DFT results

NpPd2Si2 (space group I4/mmm), +2.4% biaxial strain in the (110) plane; HSE06 (remark: not the ground state; doubtful: the result may have an error that comes from the set-up or the analysis); largest spin moment on one atom: 3.771 μB